Computed values

1. NbSn2 (I4/mcm): TM (remark: doubtful: it includes the strain energy of another functional's geometry) E − E(Fddd) 35.73 meV atom⁻¹